[PBE+D3(BJ)] NaBiCl4 (space group C2/m), sheet, 1 layer: cleavage energy Ecl = 0.2 J/m2
[rVV10] BN (space group P-6m2), sheet, 2 layers: cleavage energy Ecl = 0.5 J/m2
[PBEsol+D3(BJ)] 4H-SnS2 (space group P63mc), sheet, 2 layers: cleavage energy Ecl = 0.6 J/m2
[PET-MAD-S 1.6+D3(BJ) (machine-learned potential)] Bi4Sb2Te9 (space group C2/m), two-dimensional crystal, 2 layers: cleavage energy Ecl = 0.3 J/m2
[PBE+D3(BJ)] tungsten disulfide (space group P6_3/mmc), two-dimensional crystal, 2 layers: cleavage energy Ecl = 0.6 J/m2
[optB88-vdW] Sb4Se3S3 (space group P2/m), two-dimensional crystal, 2 layers: cleavage energy Ecl = 0.4 J/m2
[PBE+D4] Sb2Se2Te (space group R-3m), two-dimensional crystal, 3 layers: cleavage energy Ecl = 0.4 J/m2
[LDA] MgZnCl4 (space group C2/m), two-dimensional crystal, 4 layers: cleavage energy Ecl = 0.2 J/m2
[PBE+D3(BJ)] Sn3Se5S (space group R3), sheet, 1 layer: cleavage energy Ecl = 0.4 J/m2
[r2SCAN+D3(BJ)] Hf3ZrSe8 (space group C2/m), two-dimensional crystal, 1 layer: cleavage energy Ecl = 0.3 J/m2
[r2SCAN+D3(BJ)] tolbachite (copper(II) chloride), two-dimensional crystal, 2 layers (remark: doubtful: the reference from which the result counts may be unsound): cleavage energy Ecl = -0.4 J/m2
[PBE+D3(BJ)] MgAl2S4 (space group R-3m), sheet, 2 layers: cleavage energy Ecl = 0.3 J/m2
[rev-vdW-DF2] Sn3GeO4 (space group I4mm), two-dimensional crystal, 2 layers: cleavage energy Ecl = 0.4 J/m2
[r2SCAN+D3(BJ)] ScAgP2S6 (space group P-31c), two-dimensional crystal, 2 layers: cleavage energy Ecl = 0.3 J/m2
[PBE+D3(BJ)] In2SeS (space group R3m), two-dimensional crystal, 3 layers: cleavage energy Ecl = 0.3 J/m2
[CHGNet 0.3.0+D3(BJ) (machine-learned potential)] W2Se3S (space group Cm), sheet, 2 layers: cleavage energy Ecl = 0.5 J/m2